compound; symmetry; method; result
indium(I) tetrafluoroborate (InBF₄); Pnma; r2SCAN; "elastic constant (C44) 2.8 GPa; elastic constant (C55) 5.6 GPa; elastic constant (C66) 7.6 GPa"
Pt₅HgP; P4/mmm; r2SCAN; "elastic constant (C11) 288 GPa; elastic constant (C12) 235 GPa; elastic constant (C13) 155 GPa; elastic constant (C33) 303 GPa; elastic constant (C44) 45.0 GPa; elastic constant (C66) 122 GPa"
CuC₁₀N₂H₆I₄Cl₂; P1̄; r2SCAN+rVV10; "elastic constant (C24) 4.3 GPa; elastic constant (C25) -1.3 GPa; elastic constant (C26) -0.7 GPa; elastic constant (C34) 3.1 GPa; elastic constant (C35) -6.0 GPa; elastic constant (C36) -3.6 GPa"
HoWO4Br; P-1; r2SCAN; "elastic constant (C45) 1.8 GPa; elastic constant (C46) 2.3 GPa; elastic constant (C56) 4.0 GPa"
gamma-MoC; P-6m2; r2SCAN; "elastic constant (C11) 647 GPa; elastic constant (C12) 220 GPa; elastic constant (C13) 167 GPa; elastic constant (C33) 897 GPa; elastic constant (C44) 264 GPa"
K₂Pd(OH)₆; R3̄; r2SCAN; elastic constant (C15) -2.0 GPa
β-MnO2; P42/mnm; r2SCAN+U; "elastic constant (C11) 307 GPa; elastic constant (C12) 254 GPa; elastic constant (C13) 157 GPa; elastic constant (C33) 509 GPa; elastic constant (C44) 162 GPa; elastic constant (C66) 257 GPa"
C8H2Ag5N5O9; P-1; r2SCAN+rVV10; "elastic constant (C24) -25.6 GPa; elastic constant (C25) 4.6 GPa; elastic constant (C26) 3.5 GPa; elastic constant (C34) -34.6 GPa; elastic constant (C35) 5.8 GPa; elastic constant (C36) 2.7 GPa"
Ta₄W₃Pd; Pmmm; r2SCAN; "elastic constant (C44) 105 GPa; elastic constant (C55) 75.2 GPa; elastic constant (C66) 84.7 GPa"
Ba₂Rh₂Si; C2/c; r2SCAN; "elastic constant (C44) 15.5 GPa; elastic constant (C55) 16.9 GPa; elastic constant (C66) 12.6 GPa; elastic constant (C15) -1.6 GPa; elastic constant (C25) 5.0 GPa; elastic constant (C35) -1.0 GPa"
C₆H₇N₅O₄S; P1̄; r2SCAN+rVV10; "elastic constant (C24) 8.2 GPa; elastic constant (C25) 8.3 GPa; elastic constant (C26) 11.0 GPa; elastic constant (C34) 19.2 GPa; elastic constant (C35) 11.3 GPa; elastic constant (C36) 10.7 GPa"
Sr₆YMn(BO₃)₆; P1̄; r2SCAN+U; "elastic constant (C45) 3.3 GPa; elastic constant (C46) 2.8 GPa; elastic constant (C56) 4.6 GPa"
Ba2IrO5; Pnma; r2SCAN; "elastic constant (C44) 47.6 GPa; elastic constant (C55) 45.7 GPa; elastic constant (C66) 47.4 GPa"
MgTi₄Pt₅; P4/mmm; r2SCAN; "elastic constant (C11) 359 GPa; elastic constant (C12) 69.1 GPa; elastic constant (C13) 138 GPa; elastic constant (C33) 300 GPa; elastic constant (C44) 107 GPa; elastic constant (C66) 52.6 GPa"
SrLa₂YS₄; P2/m; r2SCAN; "elastic constant (C11) 136 GPa; elastic constant (C12) 40.0 GPa; elastic constant (C13) 59.2 GPa; elastic constant (C22) 134 GPa; elastic constant (C23) 60.0 GPa; elastic constant (C33) 117 GPa"
SrCrN2; P21/c; r2SCAN; "elastic constant (C11) 139 GPa; elastic constant (C12) 64.2 GPa; elastic constant (C13) 65.8 GPa; elastic constant (C22) 133 GPa; elastic constant (C23) 85.7 GPa; elastic constant (C33) 126 GPa"